AlHf2O8V (I-4), (001) biaxial strain, ε_∥ = +3.6%, ε_⊥ = 0
functional: DFT-PBEsol
calculated band gap: 1.57 eV

GaGeSn2 (Cm)
functional: PBE+D3
v_t (polycrystal): 1.689 km s⁻¹
Debye temperature (elastic): 196.9 K

BaCl6Sr2 (P-6), (0001) plane strained biaxially by -1.5%
functional: DFT (r2SCAN)
lattice strain Δd/d_0 of the (0001) planes: 1.483 %

germania (C2/c)
functional: PBE0
calculated band gap: 6.29 eV
lab value: GeO2 (rutile, P42/mnm): band gap 4.6 eV

CdCoO6Zn4 (R3)
functional: WC
largest local magnetic moment (spin contribution): 2.591 μB

Al2As8Ga5In (Cm)
functional: PET-OMat-S+D3(BJ) (machine-learned potential)
heat of formation: -0.29 eV/atom

TaTiC2 (P4/mmm), at 15 GPa
functional: DFT (r2SCAN)
DOS within ~0.2 eV of E_F: 0.263 states/eV per atom
average electron speed at the Fermi level: 7.723 10⁵ m/s

Cu2GaInO4 (P-3m1), P = 6 GPa
functional: DFT-PBEsol
volume: 11.8 Å³ per atom

NbO6Pb2Ti (P4/mmm), (110) plane strained biaxially by +3.6%
functional: MS2
remark: doubtful: the k-mesh, or the interpolation on it, may be too coarse
DOS within ~0.2 eV of E_F: 0.264 states/eV per atom

Nb4OSb2 (P-6m2)
functional: DFT-PBEsol
heat of formation: -0.45 eV/atom

zinc metastannate (C2/m)
functional: DFT-PBEsol
heat of formation: -1.64 eV/atom

S4TaTi (P-3m1)
functional: rev-vdW-DF2
density: 5.237 g cm⁻³
average nearest-neighbor distance ⟨d_NN⟩: 2.447 Å
a-axis lattice constant: 3.367 Å
c-axis lattice parameter: 11.53 Å
average S-site bond length (3 nearest neighbors): 2.447 Å

Li2TlPb (Fm-3m)
functional: PET-OMat-S (machine-learned potential)
polycrystalline longitudinal sound velocity: 2.494 km s⁻¹
v_t (polycrystal): 1.346 km s⁻¹
Debye temperature (elastic): 159.9 K

AsNb4P3 (P1)
functional: r2SCAN+rVV10
remark: doubtful: it includes the strain energy of another functional's geometry
heat of formation: -1.04 eV/atom

AlGa6N7 (C2/m), (100) plane strained biaxially by +0.5%
functional: DFT-PBE
calculated band gap: 0.72 eV

NbS5Ta (I4mm)
functional: LAK
calculated band gap: 0.00 eV